Simulation summary

Formula	System	Method	Remark	Result
tetragonal (P42/nmc) ZrO2 with Sc on 6.25% of the cation sites and Cl on 3.12% of the anion sites	stress-free, one quasi-random Zr30Sc2O62Cl2 cell	r2SCAN+rVV10	not checked against measurements; the tetragonal cell is distorted, and is tetragonal only on average	shortest edge of the pseudocubic cell 5.114 Å; middle edge of the pseudocubic cell 5.130 Å; longest edge of the pseudocubic cell 5.262 Å
monoclinic (P21/c) ZrO2 with Ga on 6.25% of the cation sites and compensating vacancies on 1.56% of the O sites	clamped to the polar phase's (001) plane at -2% biaxial strain, in its own lowest orientation, one quasi-random Zr30Ga2O63 cell	DFT (r2SCAN)	not checked against measurements	energy relative to the polar Pca21 film -35.7 meV per formula unit
WSSe bilayer (SeWS/SWSe from the bottom) at the half-way registry between AbA BcB and AbA CaC	in-plane lattice strained -4% along both axes, site letters run upward, cations lowercase and anions uppercase	r2SCAN+rVV10	not checked against measurements	energy relative to AbA BcB stacking 12.90 meV per unit cell; interlayer spacing between the facing atomic planes 3.250 Å
a-In–Ga–Zn–O with cation ratio In:Ga:Zn = 1:2:1	O atom (bonded to 3 In and 1 Zn; 2.90 Å from the defect) at an O vacancy with one H 3.9 Å away (charge -1; as H on metal; the missing O was bonded to 2 Ga and 1 Zn; the metals nearest to the vacant site are Ga at 1.3 Å, Ga at 2.1 Å, In at 2.1 Å, Ga at 3.3 Å and Ga at 3.4 Å)	LAK on r2SCAN geometries	such values missed their lab check; a learned potential made the glass; metals trap two of the electrons, and in HSE06 such forms are almost never as stable as charge +1	quadrupole coupling C_Q of ¹⁷O 2.15 MHz